Computed values

| formula | symmetry | method | remark | result |
|---|---|---|---|---|
| Ba2PdAl | R3m | r²SCAN+rVV10 | - | magnitude of e²qQ/h at the Al site 4.99 MHz; position of the highest-frequency peak in the aluminum NQR spectrum 1.50 MHz |
| monoclinic Co3La8Ru | Cm | r2SCAN | - | shear modulus 14.8 GPa; Young's modulus 38.3 GPa; Poisson's ratio 0.29; mass density 5.84 g cm⁻³; B 30.4 GPa; universal anisotropy index A^U 0.04 |
| RbAgHfSeS2 | P21/m | r²SCAN+rVV10 shifted to the HSE06 gap | - | theoretical absorption edge offset above Eg 0.52 eV; direct absorption edge (α = 10 μm⁻¹) 2.88 eV; direct absorption coefficient at 589 nm 0.21 per μm; limiting efficiency of a 0.5-micrometre-thick solar cell based on the direct absorption spectrum 13.1 % |
| orthorhombic AgCl5K2Sr | Cmc21 | r²SCAN+rVV10 | - | energy offset between the first and second valence bands 0.01 eV |
| orthorhombic Li2Mg2O12S3 | Pbcn | r2SCAN | - | S–O nearest-neighbor distance 1.46 Å; Li–O nearest-neighbor distance 1.92 Å; Mg–O nearest-neighbor distance 2.00 Å |
| MnP-type RhSi | - | r2SCAN | metallic, and in good metals electrons carry most of the heat | ratio of bulk modulus to shear modulus 2.02; vl 6.65 km/s; shear sound velocity 3.63 km/s; average sound velocity 4.05 km/s; Debye temperature θD 504 K; minimum lattice thermal conductivity 1.4 W/m·K |
| MgIn2Po4 | I-42m | r²SCAN+rVV10 | - | electron density-of-states effective mass 0.049 m_e; effective DOS Nc (T = 300 K) 2.7e+17 per cm³; energy offset of the second conduction band from the first 1.91 eV; hole effective mass 0.45 m_e; valence-band density-of-states effective mass 1.1 m_e; Nv at 300 K 2.8e+19 per cm³ |
| monoclinic RbCm(SO4)2 | P2/c | r2SCAN | - | energy above hull (E_hull) 0.0 meV/atom; cohesive energy 4.97 eV/atom; mass density 4.76 g cm⁻³; net magnetic moment 0.00 μB per formula unit; formation energy with SOC -2.196 eV/atom |